DFT results

formula; symmetry; system; functional; surface energy σ [J/m²]
TiGeSi; Imm2; (0 1 0) face, d_slab = 7.0 Å; DFT (PBE); 1.56